First-principles data

| Compound | Symmetry | System | Functional | Remark | Result |
|---|---|---|---|---|---|
| Rh(CH2CHCH2)3/Rh(111) adsorption system | - | - | r²SCAN+rVV10//rev-vdW-DF2 | the same calculation in rev-vdW-DF2 missed its lab check; the slab's lower magnetic state isn't used | adsorption energy (negative if bound) -1.62 eV; formation energy (against Rh(s), CH4(g) and H2(g)) 9.87 eV |
| gas-phase reaction Al(C2H5)2(EtCp) → AlH(C2H5)(EtCp) + C2H4 | - | - | ωB97M(2)//PBE0-D3(BJ) | the same calculation in ωB97M-V missed its lab check | reaction enthalpy at 298 K 115.1 kJ/mol |
| AlN(0001), with NH2 on three in four of the top Al atoms and NH3 on the rest, carrying the product of N-H* + Ru(EtCp)2 → N-Ru(EtCp)* + EtCpH | - | reaction Ru(EtCp)* + H2 → RuH* + EtCpH, 1.00 nm² supercell, gas pressure 10 Pa | transition-state theory on rev-vdW-DF2//r²SCAN+rVV10 | not checked against measurements; a structure isn't fully relaxed; the polar slab has an unscreened field; the precursor's own reaction is doubtful; the reference surface relaxed to a lower form | Arrhenius activation energy of desorption of the gaseous product (250 °C) 2.39 eV; log10 of the rate constant of desorption of the gaseous product in s⁻¹ (250 °C) -4.1 |
| w-ZnO | - | biaxially strained (-1%) (0001) film, coherent polarization reversal through the layered hexagonal phase | r²SCAN+rVV10 | this method missed its lab check; real films switch at far lower fields | intrinsic coercive field from the path's steepest slope (forward) 34.5 MV/cm; intrinsic coercive field from the path's steepest slope (backward) 34.4 MV/cm |
| vacancy-compensated B-doped Pca2₁ ZrO2, B on 6.25% of cation sites and vacancies on 1.56% of O sites | - | zero external stress, one Zr30B2O63 SQS supercell, one domain, index 1 for the long axis and 3 for the polar axis, pointing along P relative to fluorite | DFT-PBEsol | not checked against measurements | elastic constant C11 333 GPa; elastic constant C22 335 GPa; elastic constant C33 332 GPa; elastic constant C23 122 GPa; elastic constant C13 114 GPa; elastic constant C12 136 GPa |
| the gas-phase dissociation SiCl2(NMe3) → SiCl(NMe3) + Cl | - | - | B2GP-PLYP-D3(BJ)//ωB97X-D3(BJ) | not checked against measurements | bond dissociation energy at 0 K 4.40 eV |
| Zr5RuSb3 | P6_3/mcm | at the r2SCAN equilibrium geometry | LAK | - | mean Fermi velocity 2.57 ×10⁵ m/s |
| clean (10-10) surface of GaN strained in-plane by −3.0% | - | neutral In atom on Ga's site, 1.24 nm² surface cell | r²SCAN+rVV10 | this method missed its lab check | segregation energy from the sixth atomic layer to the top atomic layer (negative if favourable) -0.46 eV; segregation energy from the sixth atomic layer to the second atomic layer (negative if favourable) 0.03 eV; segregation energy from the sixth atomic layer to the third atomic layer (negative if favourable) -0.13 eV; segregation energy from the sixth atomic layer to the fourth atomic layer (negative if favourable) -0.01 eV |
| indium gallium zinc oxide | P2/m | substitutional silver impurity at the gallium site, ordered-cation model, N↑ − N↓ equivalent to 1 μB at q = -1 and 0 μB at q = -2 | DFT-r2SCAN | one charge would lose its carrier to a band; such values missed their lab check | emission width at 0 K (hole capture at charge -2) 0.42 eV |
| the aqueous reaction NH3 + Si(OH)3(OSiF3) → SiF3(NH2) + Si(OH)4 | - | undissociated molecules at 1 mol/L in pure water, no explicit solvent | PBE0-D3(BJ)/SMD//B3LYP-D4 | checked against only a few measurements | Gibbs energy of reaction at 25 °C 29.0 kJ/mol |
| TiSi | Pnma | (100) surface, outer planes as cut: Si/Ti/Ti/Si at depths of 0.0/0.9/1.8/2.7 Å, axes: 6.5 × 3.6 × 5.0 Å | optB88-vdW//rev-vdW-DF2 | not checked against measurements | surface energy 2.6 J/m2 |
| wurtzite GaN | P63mc | Ca on Ga's site next to Li on Ga's site, charge -2, Cs symmetry, local vibrational mode: the 2nd highest of 5 found about its light atoms, mainly a stretch of N-Li, in a phonon gap | DFT-r2SCAN | its lab check passed, but had no case like this; the defect has a further local mode, which wasn't calculated; further local modes may be missing | isotope shift of the harmonic wavenumber (⁶Li in place of ⁷Li at the defect's Li) 12.7 cm-1; isotope shift of the harmonic wavenumber (¹⁵N in place of ¹⁴N at an N 2.04 Å from the defect's Li) -7.0 cm-1 |
| surface decomposition of AlBrCl3* to AlCl3* + Br* on the Al termination of Al3Ta(110) | - | - | RPBE//rev-vdW-DF2 | - | activation barrier from the adsorbed reactant 0.01 eV |
| amorphous indium-zinc oxide (1:2 In:Zn) | - | metal with a share of the trapped electrons at an O vacancy (charge 0) | HSE06 on r²SCAN geometries | such values missed their lab check, which had only other elements; a learned potential made the glass; some sites may ionize in a larger cell; some sites aren't minima in HSE06; some sites include a lasting rearrangement of the glass | size of the quadrupole coupling C_Q of ¹¹⁵In (mean over 10 sites where that is In) 260 MHz; size of the quadrupole coupling C_Q of ¹¹⁵In (lowest of 10 sites where that is In) 56 MHz; size of the quadrupole coupling C_Q of ¹¹⁵In (highest of 10 sites where that is In) 485 MHz; scatter (1σ) of the size of the quadrupole coupling C_Q of ¹¹⁵In (over 10 sites where that is In) 121 MHz; size of the quadrupole coupling C_Q of ¹¹⁵In (mean over the 4 sites where it's bonded to 3 O) 341 MHz; size of the quadrupole coupling C_Q of ¹¹⁵In (mean over the 3 sites where it's bonded to 4 O) 253 MHz |
| amorphous form of Ga2O3 | - | Ga atom (with a share of the trapped electrons; neighbours O at 1.98, 1.99 and 2.20 Å; nearest metal Ga at 2.96 Å; 1.98 Å from the defect) at interstitial H (charge -1; as a hydroxyl; nearest metals Ga at 2.0 Å, Ga at 2.5 Å, Ga at 2.5 Å, Ga at 3.1 Å and Ga at 3.7 Å) | HSE06 on r²SCAN geometries | such values missed their lab check; a learned potential made the glass; metals trap two of the electrons, and in HSE06 such forms are almost never as stable as charge +1 | quadrupole coupling C_Q of ⁷¹Ga 33.2 MHz; field-gradient asymmetry η 0.83 |
| reaction PtBr4(g) + e⁻ → PtBr3⁺(g) + Br⁻(g) + e⁻ | - | - | r²SCAN-D4//ωB97X-D3(BJ) | not checked against measurements; a ground state's spin is unsure | thermochemical threshold energy at 0 K 8.11 eV |
| gas-phase dissociative electron attachment e⁻ + Ti(OMe)2 → Ti(OMe)⁻ + OCH3 | - | - | CCSD(T)//ωB97X-D3(BJ) | not checked against measurements | thermochemical threshold energy at 0 K 4.39 eV |
| gaseous GeH(OH)3 | - | name: trihydroxygermane | ωB97M-V without VV10//ωB97X-D3(BJ) | - | dipole moment 1.30 D |
| gas-phase reaction Lu(NMe2)3 → LuH(NMe2)2 + MeN=CH2 | - | - | PBE0-D3(BJ) | not checked against measurements; the saddle lies below the separated products | activation enthalpy at 298 K (one step) 100.2 kJ/mol; activation entropy at 298 K and 1 bar (one step) 0 J/(mol K) |
| vacancy-compensated Gd-doped Pca2₁ ZrO2, Gd on 6.25% of cation sites and vacancies on 1.56% of O sites | - | (111)-oriented film at 0% biaxial strain, single Zr30Gd2O63 special quasirandom structure, lowest unconstrained polarization-switching path found for 32 formula units | r²SCAN+rVV10 | not checked against measurements | switching barrier 16.4 meV per formula unit |
| a vacancy of O at the 180° domain wall on (010) in polar orthorhombic (Pca21) HfO2 | - | with the tetragonal pattern reversed and the polar layers in register, which is locally Pbca, charge +2, defect at (0.25, 0.75, 0.25) of the non-polar parent's cell, 3-fold O site, one defect per 106 Å² of wall, wall moving with oxygen crossing the cation plane | PBEsol on r²SCAN+rVV10 geometries | not checked against measurements; uncorrected for its images' field, which can attract the wall | barrier for the wall to step through the defect (easier direction) 1.382 eV; barrier for the wall to step through the defect (harder direction) 1.471 eV; highest overall climb for the wall to pass the defect (easier direction) 1.812 eV; highest overall climb for the wall to pass the defect (harder direction) 1.813 eV |
| gas-phase dissociative ionization e⁻ + B(OMe) → B⁺ + OCH3 + 2 e⁻ | - | - | ωB97M-V//ωB97X-D3(BJ) | not checked against measurements | thermochemical threshold energy at 0 K 14.56 eV |
| an isolated pair of neutral Ge and Hg atoms | - | lowest electronic state found, head-on collision, by centre-of-mass energy | scalar-relativistic MP2 | not checked against measurements | distance of closest approach (at 1 eV) 2.045 Å; distance of closest approach (at 3 eV) 1.891 Å; distance of closest approach (at 10 eV) 1.663 Å; distance of closest approach (at 30 eV) 1.428 Å; distance of closest approach (at 100 eV) 1.164 Å; distance of closest approach (at 300 eV) 0.928 Å |
| sinoite (disilicon dinitride oxide) | - | complex formed by a substitutional carbon impurity at the nitrogen site and hydrogen in an interstitial position, charge 0, C1 symmetry, atom: the defect's H, with 1 C as neighbours | DFT-r2SCAN | - | single-atom (Einstein) wavenumber (stiffest axis, with all other atoms held) 2872 cm-1; single-atom (Einstein) wavenumber (middle axis, with all other atoms held) 1010 cm-1; single-atom (Einstein) wavenumber (softest axis, with all other atoms held) 972 cm-1 |
| stack of Al2O3 on Al0.25Ga0.75N(0001) | - | interface 1, Al0.25Ga0.75N with Ga polarity, (0001) plane, adjoining Al2O3 | DFT-r2SCAN | one small model of the interface; the same calculation in HSE06 missed its lab check | valence band offset (VBM of Al0.25Ga0.75N less that of amorphous Al2O3) -0.03 eV; conduction band offset (CBM of amorphous Al2O3 less that of Al0.25Ga0.75N) 1.51 eV |
| 4H-SiC | P63mc | F on C's site next to a vacancy of Si, 4H polytype, charge +2, spin 3/2, on the hexagonal site of Si and the quasi-cubic site of C, about Cs symmetry, nucleus: Si with 4 C at 1.85 to 1.90 Å, 1.85 Å from the atom with the most spin, mean of 2 alike, the lower in isotropic coupling's size of 2 such | DFT-HSE06 | a state with opposed spins is lower; not HSE06's ground state; the isotropic part lacks core polarization | principal ²⁹Si hyperfine value (smallest in size) 10.9 MHz; principal ²⁹Si hyperfine value (middle in size) 11.0 MHz; principal ²⁹Si hyperfine value (largest in size) 11.3 MHz |
| the aqueous cleavage of the Si-O bond of Si(OSiH3)2(CH3)-OSiH3 (a cluster model of a low-k organosilicate) by water (helped by H3PO4) | - | 3 further explicit waters, etchant at 1 mol/L, associative path | r²SCAN-D4/SMD//B3LYP-D4 | this method missed its lab check; in ωB97M-V/SMD it lies below a neighboring minimum, so is no barrier from that side | Gibbs energy of the first transition state relative to the separated reactants (Si-O forms and 2 H transfers, 25 °C) 97.3 kJ/mol |
| [Cu(C2H2O2S)(H2O)2]⁻ anion in water | - | distorted T-shaped, singlet, ligand bound by 1 thiol S; ligand, in any protonation state: thioglycolate | B3LYP-D4/C-PCM with no outer waters | - | highest harmonic wavenumber 3825 cm-1 |
| amorphous Ta2O5 film surface with an areal OH density of 4.7/nm² | - | reaction O-[C5H13O2Si]* + Hf(NMe2)4 → O-Hf(NMe2)3* + [C5H13O2Si]NMe2 (Hf(NMe2)4 = tetrakis(dimethylamido)hafnium) at a full inhibitor layer of trimethoxy(propyl)silane (bound by Si(nPr)(OMe)3 + H* → SiC5H13O2* + CH4O; 1.6 per nm²), 1.27 nm² supercell | HSE06-D3(BJ)//r²SCAN+rVV10 | not checked against measurements; one patch of a glass that a learned potential made; other bonds change too; the slab has a lower form | reaction energy (from the separated reactants to the adsorbed products) -0.51 eV |
| isolated neutral Xe–Os atom pair | - | lowest-lying state found, unrestricted orbitals | scalar-relativistic r²SCAN | - | net number of unpaired spins (2.8 Å apart) 4; net number of unpaired spins (3 Å apart) 4; net number of unpaired spins (3.25 Å apart) 4 |
| SrHgSn | P63mc | r2SCAN structure | DFT-PBEsol | - | ballistic conductance per area (across the (0001) plane) 0.0835 ×10¹⁵ S/m²; ballistic conductance per area (across the (10-10) plane) 0.112 ×10¹⁵ S/m²; ballistic conductance per area (across the (11-20) plane) 0.113 ×10¹⁵ S/m²; ballistic conductance per area (across the (10-11) plane) 0.108 ×10¹⁵ S/m² |
| solution-phase equilibrium [SrF(H2O)7]⁺ ⇄ [SrF(OH)(H2O)6] + H⁺ (solvent: water) | - | - | PBE0-D3(BJ)/SMD//B3LYP-D4 with 12 explicit outer waters | the same calculation in ωB97M-V/SMD missed its lab check; the method's mean absolute error on like measurements is 2.2 log units | pKa at 25 °C 11.9 |